Simulation summary

According to GGA-PBEsol, the point defect F(O) (site 4 of 4) in MgO8Cl2 [P21/c, #14] (on 1 of 32 sublattice sites) has a total spin moment per cell of 1 μB and a largest local magnetic moment (spin contribution) of 0.235 μB.